Simulation summary

| crystal | symmetry | system | functional | remark | result |
|---|---|---|---|---|---|
| single Zn atom on free-standing graphene with a mono-H-terminated divacancy (4 rim atoms, one H each) | - | adatom binding site, substrate supercell of 74 atoms | r²SCAN+rVV10 | - | work function of the face carrying the atom 4.32 eV |
| In-Ga-Zn oxide (amorphous, 1:1:4 metal atomic ratio) | - | O atom (of a hydroxyl; neighbours Zn at 1.94 Å (which has 4 O), In at 2.06 Å (3 O); H at 1.015 Å; 1.01 Å from the defect) at interstitial H (charge -1; as a hydroxyl; nearest metals Zn at 2.2 Å, Zn at 2.3 Å, In at 2.5 Å, Zn at 2.7 Å and Zn at 2.9 Å) | r2SCAN | such values missed their lab check; a learned potential made the glass; metals trap two of the electrons, and in HSE06 such forms are almost never as stable as charge +1; includes a lasting rearrangement of the glass | ¹⁷O quadrupole coupling constant (C_Q) 4.90 MHz; η$_{Q}$ 0.29 |
| 4H-SiC (P63mc) with N on 2.08% of the C sites (1.0×10²¹ cm⁻³) | - | periodic array of neutral dopants, site beside 4 Si (quasi-cubic), at the undoped r2SCAN lattice, site symmetry 3m, no spin-orbit coupling | r2SCAN | not checked against measurements; another form is close in energy, and other methods may prefer it | number of free electrons donated by each dopant atom 1 |
| Mg_Nb defect 0.7 Å beneath the Si-terminated (10$\bar{1}$2) surface of NbSi$_{2}$ | - | - | BEEF-vdW on rescaled rev-vdW-DF2 geometries | the same calculation in rev-vdW-DF2 missed its lab check on pure metals | energy to replace one niobium atom with magnesium using the elemental solids as reservoirs 0.97 eV; energy change on moving the impurity to this site from an equivalent site 4.1 Å below the surface -2.00 eV |
| H-terminated Ge(001)-(2×1) | - | reaction SiH4(g) + H* → SiH3* + H2(g) (exchange with a surface group; the molecule's Si atom gives one of its own H atoms to the leaving group, and takes the surface's) at a surface Ge atom, 2.56 nm² surface cell | r²SCAN+rVV10 | - | zero-point correction to E$_{a}$ from the adsorbed state -0.13 eV; ZPE(TS) − ZPE(separated reactants) -0.09 eV; change in zero-point energy on adsorption, before reaction 0.04 eV; ZPE contribution to the overall reaction energy, with reactants and products both at infinite separation -0.09 eV |
| indium gallium zinc oxide | P2/m | native O interstitial complexed with Mg on the Zn site, Ga and Zn ordered in rows, charge +1, spin 1/2, about Cs symmetry, nucleus: Ga with 5 O at 1.86 to 2.21 Å, 3.57 Å from the atom with the most spin, mean of 2 alike | r²SCAN on HSE06 geometries | - | nuclear quadrupole coupling constant (NQCC) of gallium-69 15.2 MHz; local spin population from Voronoi analysis -0.001 electrons |
| sinoite (disilicon dinitride oxide) | - | Pt on the Si site | r²SCAN with HSE06 band edges | spin-orbit coupling matters here, and is left out; less sure for a partly filled d or f shell; an unsure finite-size correction; the host's gap may be too narrow | (2−/3−) thermodynamic transition level above the valence band edge 4.51 eV; (2−/3−) thermodynamic transition level below the conduction band edge 2.11 eV; (3−/4−) thermodynamic transition level above the valence band edge 5.71 eV; (3−/4−) thermodynamic transition level below the conduction band edge 0.90 eV |
| reaction Co(Me-amd)2* → Co(CH3NC(CH3)NCH2)(Me-amd)* + H* on Co/Si-terminated CoSi(100) precovered with 6.4 Cl per nm² | - | 1.56 nm² cell, Me-amd: N,N'-dimethylacetamidinate | RPBE//rev-vdW-DF2 | - | E$_{TS}$ − E(gas-phase reactant) 2.63 eV |